Computed values

the short-circuited W(110)/Pca2_1-Hf0.5Zr0.5O2(001)/W(110) heterostructure (8 cation planes thick, ordered alloy, bcc W strained to fit the film, abrupt single-domain model, polarization counted from cubic fluorite, polarized from bottom to top, with one added H atom between cation planes 6 and 7 from the bottom, one per 79 Å², neutral cell) was studied in RPBE on r²SCAN+rVV10 geometries (remark: not checked against measurements), where its ΔE_f(added H), H2 reference at 0 K, uncorrected equals 1.16 eV.